Calculated properties

## Ti$_{3}$Au$_{2}$ [I4/mmm]
DFT (r2SCAN) results
volume per atom: 17.2 Å^3/atom

## ErNiO3 [P21/c]
r²SCAN+U results
K$_{0}$: 200 GPa

## Cs3PCl7 [P4/mbm]
r²SCAN+rVV10 results
mean Cs Bader volume: 37.8 Å3
mean P Bader volume: 9.7 Å3
mean Cl Bader volume: 31.1 Å3

## Cu$_{3}$InSe$_{4}$ [I$\bar{4}$2m]
DFT (r2SCAN) results
C$_{abs}$/V of a small sphere in water (400–700 nm): 8.9 μm²/μm³
C$_{abs}$/V of a small sphere in water (700–1350 nm): 32 μm²/μm³

## SnOF$_{2}$ [P2$_{1}$]
DFT (r2SCAN) results
bulk-to-shear modulus ratio: 1.91
longitudinal wave velocity: 5.05 km/s
transverse wave speed c$_{T}$: 2.81 km/s
mean sound speed: 3.12 km/s
characteristic Debye temperature Θ: 400 K
κ$_{L}$,min: 1.1 W m-1 K-1

## RbYMnTe$_{3}$ [Cmcm]
r²SCAN+rVV10 shifted to the HSE06 gap results
calculated blueshift of the absorption onset from the bandgap: 0.26 eV
direct optical absorption onset E$_{onset}$ at 10 μm⁻¹: 2.66 eV
direct optical absorption coefficient α at λ = 589 nm: 0.00 per μm
ideal solar cell efficiency η (thickness L = 0.5 μm, direct absorption): 11.9 %

## Y$_{2}$Ru$_{5}$SnB$_{2}$ [P4/mbm]
DFT (r2SCAN) results
yttrium 4d density of states at the Fermi energy per eV per yttrium atom: 0.29
ruthenium 4d density of states at the Fermi energy per eV per ruthenium atom: 1.19
tin 5s density of states at the Fermi energy per eV per tin atom: 0.011
tin 5p density of states at the Fermi energy per eV per tin atom: 0.18
boron 2p density of states at the Fermi energy per eV per boron atom: 0.18

## Y$_{2}$PtAuAl$_{4}$ [Amm2]
DFT (r2SCAN) results
DOS at E$_{F}$: 0.23 per eV per atom